DFT results

formula; space group; theory; energy of formation [eV/atom]
FeRb3Se4; C2; r2SCAN+rVV10; -0.96